{"compound": "gaseous BF2(OH2)", "system": "name: aquadifluoroboron", "method": "ωB97M-V//ωB97X-D3(BJ)", "B 2s share of the orbital emptied by vertical ionization [%]": 37, "B 2p share of the orbital emptied by vertical ionization [%]": 30, "F 2p share of the orbital emptied by vertical ionization [%]": 14, "O 2p share of the orbital emptied by vertical ionization [%]": 6, "share of the orbital emptied by vertical ionization that lies outside the free atoms' occupied shells [%]": 9, "root-mean-square radius of the orbital emptied by vertical ionization [Å]": 1.4}
{"compound": "gaseous BFI", "system": "name: fluoroiodoboron", "method": "ωB97M-V//ωB97X-D3(BJ)", "B 2s share of the orbital emptied by vertical ionization [%]": 30, "B 2p share of the orbital emptied by vertical ionization [%]": 29, "I 5p share of the orbital emptied by vertical ionization [%]": 27, "F 2p share of the orbital emptied by vertical ionization [%]": 7, "share of the orbital emptied by vertical ionization that lies outside the free atoms' occupied shells [%]": 8, "root-mean-square radius of the orbital emptied by vertical ionization [Å]": 1.8}
{"compound": "gaseous BCl(AsH3)", "system": "name: (arsine)chloroboron", "method": "ωB97M-V//ωB97X-D3(BJ)", "B 2s share of the orbital emptied by vertical ionization [%]": 38, "As 4p share of the orbital emptied by vertical ionization [%]": 23, "B 2p share of the orbital emptied by vertical ionization [%]": 15, "As 4s share of the orbital emptied by vertical ionization [%]": 8, "H 1s share of the orbital emptied by vertical ionization [%]": 7, "Cl 3p share of the orbital emptied by vertical ionization [%]": 7}